RhPd9Pt2 (space group P4/mmm, no. 123)
functional: r2SCAN
remark: metallic, and in good metals electrons carry most of the heat
Pugh's ductility index (B/G): 3.04
longitudinal sound velocity: 4.61 km s⁻¹
transverse acoustic velocity: 2.21 km s⁻¹
average elastic wave velocity v_m: 2.48 km s⁻¹
characteristic Debye temperature Θ: 300 K
lower limit of lattice thermal conductivity: 0.83 W m-1 K-1

MnCu3Zn12 (space group P4/mmm, no. 123)
functional: r2SCAN
remark: metallic, and in good metals electrons carry most of the heat
Pugh's ductility index (B/G): 2.64
longitudinal sound velocity: 4.54 km s⁻¹
transverse acoustic velocity: 2.28 km s⁻¹
average elastic wave velocity v_m: 2.56 km s⁻¹
characteristic Debye temperature Θ: 321 K
lower limit of lattice thermal conductivity: 0.90 W m-1 K-1

Sr4Ru3O10 (space group I4/mmm)
functional: r2SCAN
remark: metallic, and in good metals electrons carry most of the heat
Pugh's ductility index (B/G): 1.88
longitudinal sound velocity: 6.75 km s⁻¹
transverse acoustic velocity: 3.77 km s⁻¹
average elastic wave velocity v_m: 4.19 km s⁻¹
characteristic Debye temperature Θ: 533 K
lower limit of lattice thermal conductivity: 1.4 W m-1 K-1

Ta5RuRh4 (space group P4/mmm)
functional: r2SCAN
remark: metallic, and in good metals electrons carry most of the heat
Pugh's ductility index (B/G): 3.34
longitudinal sound velocity: 4.90 km s⁻¹
transverse acoustic velocity: 2.26 km s⁻¹
average elastic wave velocity v_m: 2.55 km s⁻¹
characteristic Debye temperature Θ: 303 K
lower limit of lattice thermal conductivity: 0.84 W m-1 K-1

WCrB2 (space group I4_1md, no. 109)
functional: r2SCAN
remark: metallic, and in good metals electrons carry most of the heat
Pugh's ductility index (B/G): 1.35
longitudinal sound velocity: 7.08 km s⁻¹
transverse acoustic velocity: 4.33 km s⁻¹
average elastic wave velocity v_m: 4.78 km s⁻¹
characteristic Debye temperature Θ: 673 K
lower limit of lattice thermal conductivity: 2.0 W m-1 K-1

MgBe13 (space group Fm-3c, no. 226)
functional: r2SCAN
remark: metallic, and in good metals electrons carry most of the heat
Pugh's ductility index (B/G): 0.96
longitudinal sound velocity: 11.5 km s⁻¹
transverse acoustic velocity: 7.63 km s⁻¹
average elastic wave velocity v_m: 8.35 km s⁻¹
characteristic Debye temperature Θ: 1188 K
lower limit of lattice thermal conductivity: 3.4 W m-1 K-1

VMnGaC (space group P-3m1)
functional: r2SCAN
remark: metallic, and in good metals electrons carry most of the heat
Pugh's ductility index (B/G): 1.52
longitudinal sound velocity: 6.97 km s⁻¹
transverse acoustic velocity: 4.13 km s⁻¹
average elastic wave velocity v_m: 4.58 km s⁻¹
characteristic Debye temperature Θ: 603 K
lower limit of lattice thermal conductivity: 1.7 W m-1 K-1

Y6CSe2S3 (space group C2/m, no. 12)
functional: r2SCAN
remark: metallic, and in good metals electrons carry most of the heat
Pugh's ductility index (B/G): 1.54
longitudinal sound velocity: 5.60 km s⁻¹
transverse acoustic velocity: 3.30 km s⁻¹
average elastic wave velocity v_m: 3.66 km s⁻¹
characteristic Debye temperature Θ: 391 K
lower limit of lattice thermal conductivity: 0.88 W m-1 K-1

Sr3Ca2Mg (space group Cmmm, no. 65)
functional: r2SCAN
remark: metallic, and in good metals electrons carry most of the heat
Pugh's ductility index (B/G): 2.31
longitudinal sound velocity: 3.32 km s⁻¹
transverse acoustic velocity: 1.74 km s⁻¹
average elastic wave velocity v_m: 1.95 km s⁻¹
characteristic Debye temperature Θ: 163 K
lower limit of lattice thermal conductivity: 0.30 W m-1 K-1

TiIrPdGa (space group I-4m2, no. 119)
functional: r2SCAN
remark: metallic, and in good metals electrons carry most of the heat
Pugh's ductility index (B/G): 2.58
longitudinal sound velocity: 5.22 km s⁻¹
transverse acoustic velocity: 2.64 km s⁻¹
average elastic wave velocity v_m: 2.95 km s⁻¹
characteristic Debye temperature Θ: 361 K
lower limit of lattice thermal conductivity: 0.98 W m-1 K-1

ordered CaPtIn0.5Ga1.5 (space group Cm, no. 8)
functional: r2SCAN
remark: metallic, and in good metals electrons carry most of the heat
Pugh's ductility index (B/G): 2.09
longitudinal sound velocity: 3.78 km s⁻¹
transverse acoustic velocity: 2.04 km s⁻¹
average elastic wave velocity v_m: 2.28 km s⁻¹
characteristic Debye temperature Θ: 250 K
lower limit of lattice thermal conductivity: 0.59 W m-1 K-1

LaRh2SbAs (space group P4/nmm, no. 129)
functional: r2SCAN
remark: metallic, and in good metals electrons carry most of the heat
Pugh's ductility index (B/G): 2.71
longitudinal sound velocity: 4.67 km s⁻¹
transverse acoustic velocity: 2.32 km s⁻¹
average elastic wave velocity v_m: 2.61 km s⁻¹
characteristic Debye temperature Θ: 284 K
lower limit of lattice thermal conductivity: 0.70 W m-1 K-1